First-principles data

Within vdW-DF2, Nb<sub>8</sub>Fe (Fmmm, No. 69) (P = 4 GPa) is found to have a density of electronic states g(E) within roughly 0.2 eV on either side of the Fermi level of 0.964 states/eV per atom.
Within r2SCAN+D3(BJ), Zr3S4Te2 (P3m1) (at 3 GPa) is found to have a density of electronic states g(E) within roughly 0.2 eV on either side of the Fermi level of 0.225 states/eV per atom.